Simulation summary

1. NiIr5 [P-6m2]: PBEsol+SOC D(E) averaged from about 0.2 eV below to about 0.2 eV above EF 1.277 states/eV per atom
2. WTiRu2C4 [Pmm2]: DFT-r2SCAN D(E) averaged from about 0.2 eV below to about 0.2 eV above EF 0.260 states/eV per atom
3. ZnCo2In [P4/mmm]: DFT-HSE06 D(E) averaged from about 0.2 eV below to about 0.2 eV above EF 0.294 states/eV per atom, mean magnitude of the group velocity on the Fermi surface 7.030 10⁵ m/s, polycrystalline shear modulus in the Voigt-Reuss-Hill approximation 91.94 GPa, isotropic Young's modulus in the Voigt–Reuss–Hill (VRH) scheme 231.6 GPa, VRH Poisson's ratio 0.260, speed of sound (longitudinal, polycrystalline) 5.481 km/s
4. Ti3Mo2Zn [Cmmm]: SG4 D(E) averaged from about 0.2 eV below to about 0.2 eV above EF 0.921 states/eV per atom
5. ScMo5 [Cmmm]: DFT-PBEsol D(E) averaged from about 0.2 eV below to about 0.2 eV above EF 0.586 states/eV per atom, polycrystalline shear modulus in the Voigt-Reuss-Hill approximation 97.38 GPa, isotropic Young's modulus in the Voigt–Reuss–Hill (VRH) scheme 254.4 GPa, VRH Poisson's ratio 0.306, speed of sound (longitudinal, polycrystalline) 6.165 km/s, polycrystalline shear wave velocity 3.257 km/s
6. CoNi2Mn [R-3m]: DFT-r2SCAN D(E) averaged from about 0.2 eV below to about 0.2 eV above EF 0.943 states/eV per atom, mean magnitude of the group velocity on the Fermi surface 3.123 10⁵ m/s, spin polarization around the Fermi energy -68.35 %, maximum atom-resolved spin moment 3.543 μB
7. Ba2AgCu [R3m]: TASK D(E) averaged from about 0.2 eV below to about 0.2 eV above EF 0.641 states/eV per atom, mean magnitude of the group velocity on the Fermi surface 4.100 10⁵ m/s
8. LaNb2Ru3 [P4/mmm], (100) plane strained biaxially by +0.8%: r2SCAN+SOC D(E) averaged from about 0.2 eV below to about 0.2 eV above EF 0.618 states/eV per atom, strain energy per atom 2.420 meV/atom, direction-averaged in-plane stress σip (positive for tension) 2.669 GPa
9. WPd3 [I4/mmm], +2% [110] uniaxial strain: TM D(E) averaged from about 0.2 eV below to about 0.2 eV above EF 0.682 states/eV per atom, mean magnitude of the group velocity on the Fermi surface 3.784 10⁵ m/s, strain energy per atom 5.127 meV/atom, uniaxial stress (tension positive) 5.407 GPa
10. MgCuZnCdSe4 [I-4], at 4 GPa: DFT (LDA) D(E) averaged from about 0.2 eV below to about 0.2 eV above EF 0.530 states/eV per atom
11. NbO [Pm-3m], +0.5% uniaxial strain along [111]: DFT-r2SCAN D(E) averaged from about 0.2 eV below to about 0.2 eV above EF 0.334 states/eV per atom, strain energy per atom 0.300 meV/atom, uniaxial stress (tension positive) 1.552 GPa
12. HfNiBi [F-43m], +3% biaxial strain in the (110) plane: SCAN D(E) averaged from about 0.2 eV below to about 0.2 eV above EF 0.593 states/eV per atom, mean magnitude of the group velocity on the Fermi surface 4.681 10⁵ m/s